{"compound": "Na2BiFeO4", "space_group": "P2/m", "method": "MS-B86bl", "net magnetic moment [μB per atom]": 0.00}